Simulation summary

Compound, Symmetry, System, Method, Remark, Result
epsilon-Ag3Sn, -, "point defect Zn_{Ag} (site 2 of 2), 1 in 24", PBE, -, density of states within about 0.4 eV of the Fermi energy 0.287 states/eV per atom
Ta2NbWO8, Pmmm, -, rSCAN, -, density of states within about 0.4 eV of the Fermi energy 0.401 states/eV per atom
YCoGa5, P4/mmm, "point defect Sr_{Y}, 1 in 4", r2SCAN, -, density of states within about 0.4 eV of the Fermi energy 0.317 states/eV per atom
CsCl-type CsBr, Pm-3m, "neutral Br interstitial, 32-atom cell", PBE, -, net spin magnetic moment per cell 1 μ_B; largest local spin magnetic moment μ_spin 0.394 μ_B
LaNiC2(010) surface, Amm2, 6.9 Å film, PBE, -, nearest-neighbor distance averaged over all atoms 1.833 Å; film thickness t from the outermost nuclear positions 5.695 Å; shortest nearest-neighbor distance 1.330 Å
NbCoSn, I-4m2, "Fe substituting for Co, under -1.5% of biaxial strain in the (001) plane, 1 in 8", WC, doubtful: it includes the strain energy of another functional's geometry, energy of substitution 0.98 eV
In2ScAlN4, Cm, -, HSE06, -, computed bandgap energy 2.17 eV
Ce2NiSi3, P-6m2, -, MACE-MPA-0 (machine-learned potential), -, average volume per atom 19.4 A^3/atom